Calculated properties

Fe2Co5Ni3 [P3m1]
functional: EAM (force field)
G_VRH: 58.91 GPa
aggregate Young's modulus Y (VRH): 157.8 GPa
stiffness matrix element C11: 251.9 GPa
stiffness matrix element C12: 153.8 GPa
stiffness matrix element C13: 91.57 GPa
stiffness matrix element C33: 298.6 GPa